Computed values

* FeCo3 (P4/nmm): r2SCAN average Fe Bader charge 0.26 e, average Co Bader charge -0.09 e